Simulation summary

In4PN3 (space group P-43m) was studied in GFN1-xTB (tight binding), where its volume equals 19.6 A^3/atom.
Within DFT (PBE), Fe3Mn3Ge2 (space group R-3m) (remark: doubtful) is found to have a volume of 11.8 A^3/atom.